{"formula": "ZnHgS2", "sg": "P3m1", "xc": "Stillinger-Weber (force field)", "shear modulus (Hill average) [GPa]": 28.10, "Young's modulus (Hill average) [GPa]": 76.10, "elastic constant C11 [GPa]": 130.3, "elastic constant C12 [GPa]": 67.38, "elastic constant C13 [GPa]": 63.95, "elastic constant C33 [GPa]": 130.1}
{"formula": "triclinic ordered Hf0.75Zr0.25O2", "sg": "No. 1", "case": "at the lattice parameters of ZrTi3O8", "xc": "GGA-PBE", "mean electron mass [electron masses]": 1.39}
{"formula": "rocksalt TiN", "case": "-1.2% uniaxial deformation along [111]", "xc": "GGA-PBE", "lowest optical phonon at the zone centre (negative if imaginary) [cm⁻¹]": 511.3}
{"formula": "BiInSe3", "case": "sheet, -0.8% biaxial strain in its plane", "xc": "PBE+SOC", "remark": "doubtful", "electron affinity [eV]": 5.2}
{"formula": "monoclinic ordered Ge0.5Si2.5N4", "sg": "No. 6", "case": "(001) plane strained biaxially by -1.5%", "xc": "PET-OMat-S (machine-learned potential)", "volume [Å³ per atom]": 11}
{"formula": "orthorhombic Ag2CdTl", "sg": "No. 25", "xc": "PET-MAD-S 1.6 (machine-learned potential)", "shear modulus (Hill average) [GPa]": 14.84, "Young's modulus (Hill average) [GPa]": 40.70, "Poisson's ratio (Hill average)": 0.371, "longitudinal speed of sound in a polycrystal [km/s]": 2.596, "transverse speed of sound in a polycrystal [km/s]": 1.175, "elastic Debye temperature [K]": 144.0}
{"formula": "trigonal SnGeSi", "sg": "No. 164", "case": "-2.25% uniaxial deformation along [11-20]", "xc": "GFN1-xTB (tight binding)", "volume [Å³ per atom]": 26}
{"formula": "monoclinic ordered Ge0.25Si0.75O2", "sg": "No. 5", "xc": "PBE0@PBE", "calculated band gap [eV]": 7.5}
{"formula": "tetragonal HfTi6N7", "sg": "No. 139", "case": "(001) plane strained biaxially by +1%", "xc": "GFN1-xTB (tight binding)", "volume [Å³ per atom]": 9}
{"formula": "MgCuO2", "sg": "P-6m2", "xc": "GGA-PBE", "density [g/cm³]": 4.441, "mean distance to the nearest neighbour [Å]": 2.032, "lattice constant a [Å]": 3.519, "lattice constant c [Å]": 4.178, "mean distance from the Cu site to its 4 nearest neighbours [Å]": 2.046}
{"formula": "rhombohedral MoHf3N4", "sg": "No. 166", "case": "at p = 1.5 GPa", "xc": "vdW-DF-cx", "calculated band gap [eV]": 0.0}
{"formula": "GeSSe", "case": "sheet, biaxial strain ε∥ = +3%", "xc": "LDA", "remark": "without LO-TO splitting", "top optical phonon [cm⁻¹]": 360}
{"formula": "Ga2AlB2N5", "sg": "Imm2", "case": "-1.2% biaxial strain in the (001) plane", "xc": "LDA", "calculated band gap [eV]": 2.8}
{"formula": "trigonal SnSi5C6", "sg": "No. 156", "case": "-2% uniaxial deformation along [1-100]", "xc": "HSE06@PBE", "calculated smallest direct gap [eV]": 3.309}
{"formula": "hexagonal ScInO3", "sg": "No. 194", "xc": "HSE06", "calculated smallest direct gap [eV]": 3.943}
{"formula": "cubic Pb2CaMoO6", "sg": "No. 225", "xc": "GGA-PBE", "energy of formation [eV per atom]": -1.8}
{"formula": "MnFeNi6", "sg": "Fm-3m", "xc": "MEAM (force field)", "volume [Å³ per atom]": 11}
{"formula": "Ge2ZrHfO6", "sg": "P4/mmm", "xc": "LDA", "density [g/cm³]": 6.407, "mean distance to the nearest neighbour [Å]": 2.184, "lattice constant a [Å]": 4.045, "lattice constant c [Å]": 8.093, "mean distance from the Hf site to its 6 nearest neighbours [Å]": 2.018}
{"formula": "tetragonal Mg2SnPCl3", "sg": "No. 123", "xc": "SevenNet-l3i5 (machine-learned potential)", "shear modulus (Hill average) [GPa]": 26.38, "Young's modulus (Hill average) [GPa]": 69.31, "elastic constant C11 [GPa]": 112.9, "elastic constant C12 [GPa]": 35.47, "elastic constant C13 [GPa]": 34.80, "elastic constant C33 [GPa]": 122.9}
{"formula": "tetragonal ScTiN2", "sg": "No. 123", "xc": "RPBE", "volume [Å³ per atom]": 11}
{"formula": "tetragonal RuNiAl2", "sg": "No. 123", "case": "+3.6% [001] uniaxial strain, lateral dimensions fixed", "xc": "GGA-PBE", "remark": "doubtful: it includes the strain energy of another functional's geometry", "energy relative to the unstrained cell [meV/atom]": -12.82}
{"formula": "wurtzite SiC", "case": "(10-10) plane strained biaxially by -0.75%", "xc": "GGA-PBEsol", "energy relative to the unstrained cell [meV/atom]": 2.070, "mean in-plane stress, positive in tension [GPa]": -4.248}
{"formula": "trigonal CaMg2Bi2", "sg": "No. 164", "case": "-1.5% uniaxial deformation along [0001]", "xc": "LDA", "mean electron mass [electron masses]": 0.28}
{"formula": "NiAs-type CrTe", "sg": "P63/mmc", "xc": "WC", "remark": "doubtful: it includes the strain energy of another functional's geometry", "energy of formation [eV per atom]": 0.0}
{"formula": "orthorhombic Fe3Co2Ni", "sg": "No. 65", "case": "(001) plane strained biaxially by +3%", "xc": "EAM (force field)", "remark": "doubtful: it relaxed to a cell whose proportions differ from the given one's by over 8%", "energy relative to the unstrained cell [meV/atom]": 6.833, "mean in-plane stress, positive in tension [GPa]": 3.429}
{"formula": "trigonal ordered HfSSe0.5Te0.5", "sg": "No. 156", "xc": "PBE+D3(BJ)", "remark": "doubtful", "volume [Å³ per atom]": 24}
{"formula": "orthorhombic SnPbO2", "sg": "No. 31", "xc": "rev-vdW-DF2", "volume [Å³ per atom]": 19}
{"formula": "PdNi6In5", "sg": "Imm2", "case": "+2% biaxial strain in the (001) plane", "xc": "SevenNet-l3i5 (machine-learned potential)", "volume [Å³ per atom]": 17}
{"formula": "monoclinic ordered In0.5Ga0.5S0.5Te0.5", "sg": "No. 6", "xc": "MACE-MPA-0 (machine-learned potential)", "lowest optical phonon at the zone centre (negative if imaginary) [cm⁻¹]": 41.64}
{"formula": "tetragonal ordered Sr0.5Ca0.5CuO2", "sg": "No. 123", "xc": "AM05", "volume [Å³ per atom]": 12}
{"formula": "MgZnSe2", "sg": "Cm", "xc": "GGA-PBEsol", "lattice constant a [Å]": 15.10, "lattice constant b [Å]": 4.086, "lattice constant c [Å]": 7.109, "density [g/cm³]": 4.240, "mean distance to the nearest neighbour [Å]": 2.475, "β of the conventional cell [°]": 117.8}
{"formula": "WSTe", "sg": "R3m", "xc": "PBE0@PBE", "calculated smallest direct gap [eV]": 2.835}